Computed values

Task: estimate the r2SCAN result for migration of the bromine interstitial in Ni2Al3 (P-3m1, #164) (at rest Br takes a site of Ni and pushes that atom out, at the highest saddle for diffusion within the (001) plane, Br next to 8 Al and 5 Ni).
Answer: Bader charge on Br -1.13 e and Br Bader volume 19.7 Å3

Q: What does r2SCAN give for the V_Ti–Br complex in TiSi2 (Cmcm, #63) (Br next to 8 Si)?
A: The Bader charge on Br is -0.87 e and the Br Bader volume is 19.2 Å3.

Task: estimate the r2SCAN on r2SCAN+rVV10 geometries result for a Br atom (no bond to the surface; accepting 3 H bonds from O) of reacted HBr (split into Br (with no bond to the surface) and H (on O)) on AlN(0001), with OH on three in four of the top Al atoms and H2O on the rest (coverage 1.00 per nm²) (remark: the slab has an unscreened polarization field; the surface is metastable, as it has a lower form; other products may be lower).
Answer: ground-state QTAIM charge of Br -0.71 e, Bader charge on Br in the core-hole state, including the charge of the hole 0.09 e and number of electrons gained by the adsorbate on core-hole formation from Bader analysis, which overestimates the charge transfer 0.20

Q: What does r2SCAN give for the bromine interstitial (Br_i) in TiAl3 (I4/mmm, #139) (most stable site, Br takes a site of Al and pushes that atom out, Br next to 6 Al and 3 Ti, host Al displaced off the lattice sites)?
A: The Bader charge on Br is -1.20 e and the Br Bader volume is 22.1 Å3.